transition-state theory on r²SCAN+rVV10 (no better than guessing on published processes) predicts that the initial uptake of bis(ethylcyclopentadienyl)ruthenium after the inhibitor acetylacetone (enol) (100 Pa; a full layer wherever it stays) on bare Ru(0001) versus amorphous HfO2 with 6.7 OH per nm² (precursor at 10 Pa) (remark: this method missed its lab check on sticking probabilities; first steps on ideal surfaces, not a film's selectivity; one patch of a glass that a learned potential made; this approach missed its lab check on selectivity; uptake on HfO2 is rough; uptake on Ru(0001) is rough) has a log10 of the uptake rate ratio of Ru(0001) to HfO2 at 150 °C of 47.2, a log10 of the uptake rate ratio of Ru(0001) to HfO2 at 250 °C of 38.2 and a log10 of the uptake rate ratio of Ru(0001) to HfO2 at 350 °C of 32.1.